Crystal, Space group, Case, Functional, Remark, Result
beta-Ga2O3, C2/m, "Fe on Ga's site next to Li on Ga's site, charge -1, spin 2, on the Ga site with 4 O at a mean 1.84 Å and the Ga site with 6 O at a mean 2.00 Å, about C1 symmetry, nucleus: O with 1 Fe at 1.70 Å, 1 Ga at 2.03 Å and 1 Li at 2.09 Å, 1.7 Å from the atom with the most spin", HSE06, -, Np↑ − Np↓ in the atom's PAW sphere 0.061 electrons
Ni(CH₂CHCH₂) on Ni-terminated δ-Ni₂Si(100) (b < a < c setting) with 8.6 SiCl nm⁻² preadsorbed, -, lateral cell area: 1.05 nm², optB88-vdW//rev-vdW-DF2, the same calculation in rev-vdW-DF2 missed its lab check on clean surfaces; the layer rearranges into a lower form than its reference, formation energy E_f with respect to solid nickel and gaseous CH₄ and H₂ 3.75 eV
an extra Ru atom in amorphous TeO2, -, "charge +4, Fermi level at mid-gap, mean over cells' lowest sites", HSE06 on r2SCAN geometries, not checked against measurements; a learned potential made the glass, incorporation energy relative to an isolated Ru atom -3.87 eV
hexagonal BN, -, "Mg_B-Vac_N pair, at the measured lattice, charge +1, spin 1/2, about Cs symmetry, nucleus: N with 3 B at 1.44 to 1.45 Å, 2.45 Å from the atom with the most spin, mean of 2 alike", HSE06, -, principal component of A(¹⁴N) with the smallest absolute value 3.44 MHz; ¹⁴N HFC principal value Aii (second largest in magnitude) 3.53 MHz; largest-magnitude principal value of the ¹⁴N hyperfine tensor 8.49 MHz; core polarisation term of the ¹⁴N isotropic HFCC -1.49 MHz
β-Si₃N₄(0001) with surface densities of 6.0 nm⁻² for NH₂ and 6.0 nm⁻² for NH, -, "band of the antisymmetric Si-N stretch of NH2 bonded to two Si (one mode per cell) at the reacting site before the step N-MoCl4* + NH3 → N-MoCl3(NH2)* + HCl (earlier: MoCl5 binds at N-H and loses Cl as HCl; one surface proton had also moved), A_cell = 1.5 nm²", r2SCAN+rVV10, -, mean length of the bonds involved in the stretch 1.834 angstrom; bond-projected interatomic force constant in Cartesian coordinates 9.1 eV/Å²
"monoclinic HfO₂(1̄11), initially bare, with 3.1 HCl per nm² added", -, "recoil ejection of HfCl from the surface, outward momentum normal to the surface imparted to the entire HfCl moiety, attached via 5 Hf–O bonds with its Hf lying 2.47 Å beneath the topmost atom, 1.31 nm² simulation cell, 0 K", r2SCAN+rVV10 on r2SCAN geometries, not checked against measurements, energy required to fully detach neutral HfCl without re-optimisation of either fragment 20.60 eV
added Rh atom in a-Nb₂O₅, -, "charge state +3, EF at midgap, averaged over the lowest-energy site of each cell", DD-PBE0 on r2SCAN geometries, not checked against measurements; a learned potential made the glass, incorporation energy relative to an isolated Rh atom -5.64 eV
amorphous In-Ga oxide (In:Ga = 1:1), -, "Ga atom (neighbours O at 1.85, 1.85, 1.93 and 1.96 Å; nearest metal In at 3.05 Å; 1.97 Å from the defect) at an O vacancy with one H 3.2 Å away (charge 0; as H on metal; the missing O was bonded to 1 In and 2 Ga; the metals nearest to the vacant site are In at 1.6 Å, Ga at 2.0 Å, Ga at 2.7 Å, Ga at 3.5 Å and In at 3.7 Å)", LAK on r2SCAN geometries, not checked against measurements; a learned potential made the glass; the isotropic part lacks core polarization; this form is never the stable one in HSE06, isotropic ⁶⁹Ga hyperfine interaction A_iso 78.0 MHz; principal ⁶⁹Ga hyperfine coupling constant of smallest magnitude 58.0 MHz; intermediate-magnitude principal value of the ⁶⁹Ga hyperfine tensor 61.0 MHz; ⁶⁹Ga hyperfine coupling Azz (largest-magnitude principal value) 115 MHz
bare wurtzite ZnO(101̄0), -, "ordered monolayer of the sulfonic acid C6H6O3S (R-SO3H → RSO3* + H*, R = phenyl, H* on a surface anion)", r2SCAN+rVV10 on rev-vdW-DF2 geometries, this kind of calculation missed its lab check, "packing density with the lowest energy per molecule among 2.39, 2.98 and 3.98 2.39 molecules/nm²"
amorphous indium zinc oxide with an atomic In:Zn ratio of 2:1, -, "O atom (bonded to 4 In at 2.20 to 2.33 Å), pristine, quenched model 4", HSE06 on r2SCAN geometries, such values missed their lab check; a learned potential made the glass, oxygen-17 quadrupolar coupling C_Q -2.05 MHz
amorphous InGaZnO_x (In/Ga/Zn molar ratio 4/1/1), -, "O atom (bonded to 4 In; 3.61 Å from the defect) at interstitial H (charge -1; as a hydroxyl; nearest metals In at 2.5 Å, In at 2.7 Å, In at 2.8 Å, In at 3.2 Å and In at 3.3 Å)", HSE06 on r2SCAN geometries, "such values missed their lab check; a learned potential made the glass; metals trap two of the electrons, and in HSE06 such forms are almost never as stable as charge +1; includes a lasting rearrangement of the glass; the sign means little, as η is near 1", oxygen-17 quadrupolar coupling C_Q -2.54 MHz
clean Cu(111) surface, -, "band of the C-C stretch of CH bonded to two C and Ru (the lower in wavenumber of 2 such; one mode per cell) at the reacting site after the step RuCp2 → Ru(C5H5)* + C5H5*, A_cell = 0.9 nm²", PBEsol, the product may have lower forms, mean length of the bonds involved in the stretch 1.435 angstrom
amorphous InGaZnO_x (In/Ga/Zn molar ratio 1/3/6), -, "Ga atom (neighbours O at 1.84, 1.88 and 1.95 Å; H at 1.54 Å; nearest metal Zn at 2.86 Å; 1.54 Å from the defect) at an O vacancy holding one H (charge -1; as H on metal; the missing O was bonded to 2 Ga and 1 Zn; nearest metals Ga at 1.7 Å, Zn at 1.9 Å, Ga at 2.5 Å, Zn at 3.2 Å and Ga at 3.3 Å)", HSE06 on r2SCAN geometries, "such values missed their lab check; a learned potential made the glass; it may ionize in a larger cell; metals trap two of the electrons, and in HSE06 such forms are almost never as stable as charge +1", ⁷¹Ga NMR quadrupolar coupling parameter C_Q -30.0 MHz; ηQ 0.48
reaction Sc(MeCp)3* + H* → Sc(MeCp)2* + MeCpH* on Al/Sc-terminated Al3Sc(111) precovered with 6.9 H per nm², -, "2.03 nm² cell, MeCpH: 1-methylcyclopentadiene", harmonic transition-state theory on r2SCAN+rVV10//rev-vdW-DF2, "the same calculation in rev-vdW-DF2 missed its lab check on clean surfaces' barriers; the surface itself rearranges; the layer rearranges into a higher form than its reference, and a lower one may exist; the search may have missed a lower arrangement of the layer; the path may rise further; the barrier may be too low, as DFT didn't follow the whole path; only an estimate, as no saddle converged; may be too fast, as any rise to the separated fragments isn't counted", "log10 of the site-normalized forward rate constant in s⁻¹ at unit coverages, 200 °C -2.4; log10 of the site-normalized forward rate constant in s⁻¹ at unit coverages, 300 °C 0.5; log10 of the site-normalized forward rate constant in s⁻¹ at unit coverages, 400 °C 2.5"
pristine bixbyite In₂O₃(111), -, "etch step Cl2(g) → Cl (on 1 In and 1 O) + Cl (on 2 In), with the surface's In-O parted (Cl2 breaking its Cl-Cl bond), 1.78 nm² slab model", r2SCAN+rVV10, so low a frequency is only rough, lower limit for the imaginary reaction-coordinate frequency of the activated complex 83 1/cm
gas-phase dissociation IrCp(NCMe)⁺ (rearranged) → Ir(NCMe)⁺ + Cp, -, NCMe: acetonitrile, ωB97M-V//ωB97X-D3(BJ), not checked against measurements, D(0 K) 4.59 eV
amorphous gallium zinc oxide with an atomic Ga:Zn ratio of 5:1, -, "Zn atom (bonded to 4 O; 3.61 Å from the defect) at interstitial H (charge -1; as H on metal; nearest metals Ga at 1.6 Å, Ga at 1.6 Å, Ga at 2.9 Å, Ga at 3.0 Å and Ga at 3.3 Å)", LAK on r2SCAN geometries, such values missed their lab check; a learned potential made the glass; usually not the lowest form at this charge, ⁶⁷Zn NQCC (C_Q) 26.6 MHz
Hf₀.₅Zr₀.₅O₂/SiO₂ bilayer on (001) silicon, -, O atom (bonded to 2 Hf at 1.97 to 2.31 Å and 1 Zr at 2.16 Å; 3.5 Å from the defect's centre; 2.3 Å into the amorphous Hf0.5Zr0.5O2 from the SiO2/Hf0.5Zr0.5O2 interface nearest the channel's lower face) at interstitial H (charge -1; 4.4 Å into the amorphous Hf0.5Zr0.5O2 from the SiO2/Hf0.5Zr0.5O2 interface nearest the channel's lower face) in a stack, PBEsol ΔSCF on HSE06 geometries, "atoms' shifts narrowly missed their lab check; one small model of the interface; includes a wider rearrangement of the stack; without the defect, a final state kept from drawing electrons into an empty level; not converged with the cell's size", XPS binding-energy shift of O 1s from the same atom's defect-free value -0.23 eV; initial-state contribution to the O 1s core-level shift relative to the same atom without the defect -0.24 eV
"surface reaction cyclo[CH₂CH₂CH₂CH₂CH₂CH₂CHCH]* -> cyclo[CH₂CH₂CH₂CHCH₂CH₂CHCH]* + H* on the (001) face of η2-CuAl, Al/Cu-terminated, in the b < c < a setting", -, -, harmonic transition-state theory on r2SCAN+rVV10//rev-vdW-DF2, the same calculation in rev-vdW-DF2 missed its lab check on barriers, "log10 of the forward rate constant in s⁻¹ at 200 °C -7.8; log10 of the forward rate constant in s⁻¹ at 300 °C -4.0; log10 of the forward rate constant in s⁻¹ at 400 °C -1.2; log10 of the reverse rate constant in s⁻¹ at 300 °C, per site at unit coverages 0.4; log10 of the probability of reaction per surface impingement from the gas at 300 °C -10.4"
N_O near the SiO₂/GaN polar-face interfaces, -, "0.7 Å inside the a-SiO₂ layer, measured from interface 1 with the Ga-face (0001) of GaN, site bonded to 2 Ga atoms and 1 Si atoms", HSE06, one site in one model; shallow levels aren't counted, stable charge state q at EF = EV (GaN) 1 e; stable defect charge state at EF = EC of GaN -1 e
"Ti(OH)₃-OTi(OH)₃ + H₂O₂ (aq), TS3 of Ti-O cleavage, TiO₂ cluster model, O-O bond of H₂O₂ preserved", -, "3 further explicit waters, etchant at 1 mol/L, a path on which the metal first binds the new group; at this point: H transfer", B3LYP-D4/C-PCM, -, distance between the central Ti and the leaving O 1.796 angstrom; imaginary frequency magnitude 744 1/cm
wurtzite AlN, P6₃mc, "Co_Al, charge -2, spin 1, about C1 symmetry, nucleus: Co with 4 N at 2.06 to 2.14 Å, part of the defect and with the most spin", PBEsol on HSE06 geometries, not checked against measurements, e²Qq/h (⁵⁹Co) 42.9 MHz
gas-phase reaction WO(OH)Cl₃ + H₂O → WO(OH)₂Cl₂ + HCl, -, -, PW6B95-D3(BJ)//ωB97X-D3(BJ), the same calculation in ωB97M-V missed its lab check on transition metals' reaction enthalpies, heat of reaction ΔH at 298 K -2.9 kJ/mol
Ge, Fd-3m, "interstitial Cr at the extrinsic stacking fault on (111), charge +1", PBEsol on rescaled r2SCAN geometries (VASP), not checked against measurements, "segregation energy (on the site in or beside the fault that is lowest in r2SCAN, but not in this method, negative if bound) -0.007 eV"